ZrBe2 [P6/mmm] was studied in r²SCAN, where its magnetic moment equals 0.0 μB per atom.
ErNi3Si [I4mm] was studied in r²SCAN (remark: 4f moments left out), where its magnetic moment equals 0.0 μB per atom.
Within r2SCAN+U+rVV10, KNdPdO3 [C2/m] (remark: 4f moments left out) is found to have a magnetic moment of 0.0 μB per atom.
Within r²SCAN, Y3NiGaS7 [P63] is found to have a magnetic moment of 0.0 μB per atom.
HfTa5Mo6 [Immm] was studied in r²SCAN, where its magnetic moment equals 0.0 μB per atom.
Within r2SCAN+U, Mn4OF6 [P42/nmc] is found to have a magnetic moment of 0.0 μB per atom.
FeZrNbO6 [P42nm] was studied in r2SCAN+U, where its magnetic moment equals 0.0 μB per atom.
Fe2Ni [P-3m1] was studied in r²SCAN, where its magnetic moment equals 2.1 μB per atom.